According to optB88-vdW, AuCuSn8 (space group #21) (+1% strain applied along the [100] axis) (remark: doubtful) has a density of states within about 0.2 eV of the Fermi level of 0.529 states/eV per atom.

At the DFT-PBE level, MoNbN2 (space group #187) shows a density of states within about 0.2 eV of the Fermi level of 0.477 states/eV per atom and a mean Fermi velocity of 3.733 10⁵ m/s.